Simulation summary

We ran r2SCAN+rVV10 on melt-quenched amorphous 89HfO2·4.7Lu2O3·6.3SrO (remark: a learned potential made the glass) and found that its Cahill-Pohl minimum thermal conductivity at 300 K is 0.87 W/(m K), its Cahill-Pohl minimum thermal conductivity at high temperature is 0.96 W/(m K), its longitudinal speed of sound is 4.65 km/s and its transverse speed of sound is 2.40 km/s.
When amorphous Zr58Hf42 oxide is calculated with r2SCAN+rVV10 (remark: a learned potential made the glass), the Cahill-Pohl minimum thermal conductivity at 300 K is 0.99 W/(m K), the Cahill-Pohl minimum thermal conductivity at high temperature is 1.1 W/(m K), the longitudinal speed of sound is 5.33 km/s and the transverse speed of sound is 2.72 km/s.
We ran r2SCAN+rVV10 on melt-quenched amorphous As18Sb22Se60 (remark: a learned potential made the glass; its conductivities tend to be high) and found that its Cahill-Pohl minimum thermal conductivity at 300 K is 0.26 W/(m K), its Cahill-Pohl minimum thermal conductivity at high temperature is 0.26 W/(m K), its longitudinal speed of sound is 2.21 km/s and its transverse speed of sound is 1.14 km/s.
We ran r2SCAN+rVV10 on melt-quenched amorphous 50.3SiO2·24MgO·9.3Al2O3·16.4ZrO2 (remark: a learned potential made the glass) and found that its Cahill-Pohl minimum thermal conductivity at 300 K is 1.1 W/(m K), its Cahill-Pohl minimum thermal conductivity at high temperature is 1.3 W/(m K), its longitudinal speed of sound is 5.95 km/s and its transverse speed of sound is 3.42 km/s.